Computed values

We ran transition-state theory on HSE06-D3(BJ)//r2SCAN+rVV10 on the etch step (*O)3Si(NH2) + HCl(g) → (*O)2SiCl(NH2) + *OH (HCl breaking the Si-O back bond) on OH-terminated SiO2(101) (α-cristobalite, single silanols, 4.9 OH nm⁻²) (supercell cross-section 1.63 nm²) (remark: r2SCAN+rVV10 missed its lab check on barriers) and found that its log10 of the rate of crossing the barrier in s⁻¹ (from the gas at 1 Torr, per free site, 25 °C) is -18.5, its log10 of the rate of crossing the barrier in s⁻¹ (from the gas at 1 Torr, per free site, 250 °C) is -9.7, its log10 of the rate of crossing the barrier in s⁻¹ (from the gas at 1 Torr, per free site, 600 °C) is -5.0, its log10 of the rate constant of crossing the barrier in s⁻¹ (from the adsorbed state, 25 °C) is -15.3, its log10 of the rate constant of crossing the barrier in s⁻¹ (from the adsorbed state, 250 °C) is -3.9 and its log10 of the rate constant of crossing the barrier in s⁻¹ (from the adsorbed state, 600 °C) is 2.2.